{"formula": "orthorhombic calcium lead telluride (Ca2PbTe3)", "sg": "Immm, #71", "xc": "PET-OMAD-S (machine-learned potential)", "highest zone-centre vibration of the computed cell [cm⁻¹]": 184.3}
{"formula": "monoclinic yttrium indium sulfide (YInS3)", "sg": "Cm, #8", "xc": "r²SCAN+D3(BJ)", "highest zone-centre vibration of the computed cell [cm⁻¹]": 378.6}
{"formula": "cubic ordered Al0.25Ga0.75N", "sg": "P-43m, #215", "xc": "PBEsol", "highest zone-centre vibration of the computed cell [cm⁻¹]": 692.3, "energy of mixing from AlN and GaN in the F-43m structure [meV/atom]": 1.431}
{"formula": "LiFeZr2O6", "sg": "R3", "xc": "HSE06", "highest zone-centre vibration of the computed cell [cm⁻¹]": 715.6, "largest spin moment on one atom [μB]": 4.189}
{"formula": "tetragonal strontium titanium tin oxide (Sr2TiSnO6)", "sg": "I4/m, #87", "xc": "HSE06", "highest zone-centre vibration of the computed cell [cm⁻¹]": 822.3}
{"formula": "rhombohedral rubidium gold germanide (RbAu3Ge)", "sg": "R3m, #160", "xc": "PBEsol", "highest zone-centre vibration of the computed cell [cm⁻¹]": 211.0}
{"formula": "monoclinic ordered Mg0.5Cd0.5Te0.5S0.5", "sg": "Cm, #8", "xc": "PBEsol", "highest zone-centre vibration of the computed cell [cm⁻¹]": 337.4, "energy of mixing from MgCdS2 and MgCdTe2 in the Cm structure [meV/atom]": 7.656}
{"formula": "monoclinic BiP3S6", "sg": "P2_1/m, #11", "xc": "PET-MAD-S 1.6+D3(BJ) (machine-learned potential)", "highest zone-centre vibration of the computed cell [cm⁻¹]": 500.4}